DFT results

At the r2SCAN+rVV10 level, the ligand transfer F* + HI → I* + HF, which hands I to a top In atom (originally bonded to 6 F) on InF3(01-12) surface (cell area 1.17 nm²) shows a length of the new I-In bond in the product of 2.89 Å.